* LaOBiS2 in P4/nmm, -0.75% uniaxial strain along [110]: PBE+D3(BJ) energy relative to the unstrained cell 0.593 meV/atom, uniaxial stress, positive in tension -1.132 GPa
* B2 caesium chloride, +1.5% biaxial strain in the (111) plane, other dimensions held: DFT-r2SCAN energy relative to the unstrained cell 1.443 meV/atom, mean in-plane stress, positive in tension 0.588 GPa
* FeCo2Pt in Cm, -0.75% uniaxial strain along [001]: SevenNet-l3i5 (machine-learned potential) energy relative to the unstrained cell 0.631 meV/atom, uniaxial stress, positive in tension -2.189 GPa
* wurtzite-derived beta-copper(I) gallium oxide, -0.5% biaxial strain in the (100) plane: PET-OMat-S (machine-learned potential) energy relative to the unstrained cell 0.332 meV/atom, mean in-plane stress, positive in tension -0.825 GPa
* SiC (carborundum) in P3m1, +1.12% shear strain between [0001] and [1-100]: MACE-MPA-0 (machine-learned potential) energy relative to the unstrained cell 0.560 meV/atom, shear stress 1.520 GPa
* CrNiTe2 in P-3m1, +1.5% uniaxial strain along [11-20]: SevenNet-0 (machine-learned potential) energy relative to the unstrained cell -0.869 meV/atom, uniaxial stress, positive in tension -0.412 GPa
* Ta2NbMoSe8 in Imm2, +3.6% biaxial strain in the (010) plane, other dimensions held: PBE+D3(BJ) energy relative to the unstrained cell 31.44 meV/atom, mean in-plane stress, positive in tension 6.424 GPa
* GaAlN2 in Cm, +2% biaxial strain in the (001) plane, other dimensions held: SevenNet-l3i5+D3(BJ) (machine-learned potential) energy relative to the unstrained cell 11.57 meV/atom, mean in-plane stress, positive in tension 8.131 GPa
* TaNbRu5Pt in Pmm2, -3% biaxial strain in the (001) plane: MACE-MPA-0 (machine-learned potential) energy relative to the unstrained cell 37.07 meV/atom, mean in-plane stress, positive in tension -13.75 GPa
* half-Heusler hafnium nickel stannide in F-43m, -1.5% uniaxial strain along [111]: DFT (LDA) energy relative to the unstrained cell 2.763 meV/atom, uniaxial stress, positive in tension -3.167 GPa
* InGaZnO4 (indium gallium zinc oxide) in R3m, +2.4% biaxial strain in the (0001) plane, other dimensions held: vdW-DF-cx energy relative to the unstrained cell 14.70 meV/atom, mean in-plane stress, positive in tension 7.656 GPa
* GaAs (gallium monoarsenide), +3% biaxial strain in the (001) plane, other dimensions held: revPBE energy relative to the unstrained cell 16.69 meV/atom, mean in-plane stress, positive in tension 3.455 GPa
* HfMoN2 in P-6m2, +3% shear strain between [11-20] and [1-100]: MACE-MPA-0 (machine-learned potential) energy relative to the unstrained cell -2.717 meV/atom, shear stress -1.065 GPa
* GaAlO3 in Cm, +1% uniaxial strain along [001]: DFT-PBEsol energy relative to the unstrained cell 0.706 meV/atom, uniaxial stress, positive in tension 2.394 GPa
* Pd3Ni3Mn2N2 in P4mm, +1.6% uniaxial strain along [001], other dimensions held: SevenNet-l3i5 (machine-learned potential) energy relative to the unstrained cell -10.53 meV/atom, uniaxial stress, positive in tension -2.067 GPa
* Zr3TiO8 in C222, -2.25% biaxial strain in the (100) plane, other dimensions held: rigid-ion Morse (force field) energy relative to the unstrained cell 18.27 meV/atom, mean in-plane stress, positive in tension -10.06 GPa